## PdCr₂Ti₃Ge₃ in Amm2
r²SCAN results
formation energy per atom: -0.50 eV per atom

## Mn4AlSnGe in P4mm
r²SCAN results
formation energy per atom: -0.11 eV per atom

## Ga₅Ge₂ in Cmmm
r²SCAN results
formation energy per atom: 0.18 eV per atom

## Ni₃FeAs₈ in P2/m
r²SCAN results
formation energy per atom: -0.24 eV per atom